LDA gives a 5-layer stack of WS2 in AbA BcB CaC AcA CaC stacking (sites lettered from the bottom, anions in capitals) (remark: not checked against measurements) a spacing between the facing atomic planes of layers 1 and 2 (from the bottom) of 2.936 Å, a spacing between the facing atomic planes of layers 2 and 3 (from the bottom) of 2.940 Å, a spacing between the facing atomic planes of layers 3 and 4 (from the bottom) of 2.952 Å and a spacing between the facing atomic planes of layers 4 and 5 (from the bottom) of 2.949 Å. rev-vdW-DF2 predicts that a 6-layer stack of BN in Ab Bc Ab Bc Ab Bc stacking (sites labeled bottom to top, uppercase for anions and lowercase for cations) (remark: not checked against measurements) has a spacing between the facing atomic planes of layers 1 and 2 (from the bottom) of 3.272 Å, a spacing between the facing atomic planes of layers 2 and 3 (from the bottom) of 3.258 Å, a spacing between the facing atomic planes of layers 3 and 4 (from the bottom) of 3.257 Å, a spacing between the facing atomic planes of layers 4 and 5 (from the bottom) of 3.258 Å and a spacing between the facing atomic planes of layers 5 and 6 (from the bottom) of 3.269 Å. optB86b-vdW gives a 4-layer stack of InSe in AbbA BccB CbbC AccA stacking (sites labeled bottom to top, uppercase for anions and lowercase for cations) (remark: not checked against measurements) a spacing between the facing atomic planes of layers 1 and 2 (from the bottom) of 3.011 Å, a spacing between the facing atomic planes of layers 2 and 3 (from the bottom) of 3.074 Å and a spacing between the facing atomic planes of layers 3 and 4 (from the bottom) of 3.011 Å. r2SCAN+rVV10 gives 4L WSe₂ (AbA/BcB/CbC/AcA) (sites labeled bottom to top, uppercase for anions and lowercase for cations) a spacing between the facing atomic planes of layers 1 and 2 (from the bottom) of 3.278 Å, a spacing between the facing atomic planes of layers 2 and 3 (from the bottom) of 3.259 Å and a spacing between the facing atomic planes of layers 3 and 4 (from the bottom) of 3.278 Å. LDA predicts that 3-layer MoS₂ with mixed 3R/2H stacking (AbA BcB CbC) (sites labeled bottom to top, uppercase for anions and lowercase for cations) (remark: not checked against measurements) has a spacing between the facing atomic planes of layers 1 and 2 (from the bottom) of 2.893 Å and a spacing between the facing atomic planes of layers 2 and 3 (from the bottom) of 2.927 Å. LDA gives a 4-layer MoSe₂ slab with the stacking sequence AbA BcB CbC BcB (sites labeled bottom to top, uppercase for anions and lowercase for cations) (remark: not checked against measurements) a spacing between the facing atomic planes of layers 1 and 2 (from the bottom) of 3.042 Å, a spacing between the facing atomic planes of layers 2 and 3 (from the bottom) of 3.053 Å and a spacing between the facing atomic planes of layers 3 and 4 (from the bottom) of 3.048 Å. rev-vdW-DF2 predicts that a stack of α-In2Se3 (fourfold side down), α-In2Se3 (fourfold side down) and α-In2Se3 (fourfold side up) (bottom to top) in AbBcA BaAcB AcBbA stacking (sites lettered from the bottom, anions in capitals) (remark: not checked against measurements; rough, as the gap is nearly or fully closed) has a spacing between the facing atomic planes of layers 1 and 2 (from the bottom) of 2.992 Å and a spacing between the facing atomic planes of layers 2 and 3 (from the bottom) of 2.807 Å. rev-vdW-DF2 predicts that a 3-layer stack of H-MoTe2 in AbA CaC AcA stacking (sites lettered from the bottom, anions in capitals) (remark: not checked against measurements) has a spacing between the facing atomic planes of layers 1 and 2 (from the bottom) of 3.444 Å and a spacing between the facing atomic planes of layers 2 and 3 (from the bottom) of 3.403 Å. optB86b-vdW predicts that a WS₂(bottom)/MoS₂(middle)/WS₂(top) trilayer in AbA CaC AcA registry (stacking sequence read from the bottom up, capital letters denote anions, lattice-matched by strain) (remark: not checked against measurements) has a spacing between the facing atomic planes of layers 1 and 2 (from the bottom) of 3.056 Å and a spacing between the facing atomic planes of layers 2 and 3 (from the bottom) of 3.068 Å. r2SCAN+rVV10 gives a 3-layer stack of GaS in AbbA BccB AbbA stacking (sites lettered from the bottom, anions in capitals) a spacing between the facing atomic planes of layers 1 and 2 (from the bottom) of 3.188 Å and a spacing between the facing atomic planes of layers 2 and 3 (from the bottom) of 3.188 Å.